Computed values

We ran r2SCAN+rVV10 on trigonal Hf₂CO₂ (#164) and found that its mass density is 11.50 g/cm^3, its energy relative to competing phases is 161 meV/atom and its E_coh is 7.96 eV per atom.

We ran HSE on chalcopyrite BeCN₂ and found that its enthalpy of formation is -0.44 eV per atom.

When cubic Ca₂SiSe₄ (#227) is calculated with DD-r2SCANH with spin-orbit coupling, the calculated E_g is 1.20 eV.

We ran HSE06 with spin-orbit coupling on hexagonal BiCa₃BO₃ (#194) and found that its calculated E_g is 2.07 eV.

When LuO(OH) (I4/m) is calculated with a learned potential, on slabs that it relaxed and DFT didn't, the average surface energy of the equilibrium crystal shape from slabs relaxed with a machine-learned potential rather than DFT is 0.51 J/m², the percentage area of the dominant form in the equilibrium habit, from slabs optimised with a machine-learned interatomic potential and not DFT is 75 %, the Wulff shape flatness (MLIP-relaxed slabs, no DFT relaxation) is 1, the equilibrium morphology elongation (slabs optimised with an ML potential, not with DFT) is 2.54 and the Wulff particle sphericity Ψ (surface slabs relaxed by a machine-learning force field, not DFT) is 0.79.

We ran r²SCAN on MnAl30GeO48 (P1) (remark: the magnetic order is undecided) and found that its largest site-resolved magnetic moment is 4.02 μ_B, its net magnetization is 0.09 T and its ferromagnetic stabilization energy relative to the lowest competing magnetic order is 0.0 meV per magnetic atom.

We ran r²SCAN on rhombohedral Zn₂₄Cd₈OTe₃₁ (#160) and found that its mass density is 5.68 g/cm^3, its energy relative to competing phases is 39 meV/atom and its E_coh is 2.39 eV per atom.

We ran r²SCAN on orthorhombic Zr₂ON₂ (#61) and found that its calculated E_g is 2.22 eV.

We ran HSE on rhombohedral LaScB₂O₆ (#148) and found that its net spin moment is 0.00 μB/atom.

When orthorhombic InCdNaI₂Br₂ (#62) is calculated with r²SCAN, the incompressibility is 17 GPa.

When triclinic Al₇PtF₂₄ (#2) is calculated with r2SCAN0, the mass density is 4.05 g/cm^3 and the energy relative to competing phases is 29 meV/atom.

When Nb2AuC (P63/mmc) is calculated with r²SCAN, the enthalpy of formation is -0.47 eV per atom.

When orthorhombic GaNH₂F₂(0 0 1) surface (#62) (against: InP) is calculated with band alignment (HSE06, as a correction to r2SCAN+rVV10), the HSE06 conduction band offset relative to InP for the most stable surface is 1.37 eV, the hole barrier height Φ_h from InP (HSE06, most stable facet) is 3.79 eV and the HSE06 limiting barrier height for carriers from InP is 1.37 eV.

We ran r2SCAN+rVV10 on orthorhombic C₄H₄O₄N₄ (#33) and found that its shear elastic modulus is 7 GPa and its elastic modulus (E) is 17 GPa.

When rhombohedral CdPb₃I₈ (#166) is calculated with r2SCAN+rVV10, the mass density is 5.98 g/cm^3, the energy relative to competing phases is 10 meV/atom and the E_coh is 2.57 eV per atom.

When orthorhombic GdSeI(0 0 1) surface (#59) is calculated with r2SCAN+rVV10, the valence band maximum below the vacuum level is 6.70 eV.

When tetragonal InTlTeO₆ (#102) is calculated with HSE, the calculated E_g is 1.61 eV.

When monoclinic Ca₂Ba₂NaB₃N₆ (#12) is calculated with r²SCAN, the volume is 15.5 A^3/atom.

We ran r²SCAN on rhombohedral TaHfB₄ (#166) and found that its enthalpy of formation is -0.88 eV per atom.

When BaRuGe (P4/nmm) is calculated with r2SCAN+rVV10, the volume is 25.2 A^3/atom.

When trigonal Sn₄Rh (#152) is calculated with r²SCAN, the mass density is 8.23 g/cm^3, the energy relative to competing phases is 25 meV/atom, the E_coh is 3.92 eV per atom and the DOS at E_F is 0.35 per eV per atom.

When the (114) surface of CuAl3PN5 (I-42m) is calculated with r2SCAN+rVV10 (remark: may be polar), the specific surface energy is 2.86 J/m².

When orthorhombic InCuSr(1 0 1) surface (#62) is calculated with r²SCAN, the r²SCAN adsorption energy E_ads of molecularly adsorbed NH₃ is -0.71 eV.

When trigonal Sn₅As₆ (#164) is calculated with r²SCAN, the shear elastic modulus is 23 GPa and the elastic modulus (E) is 57 GPa.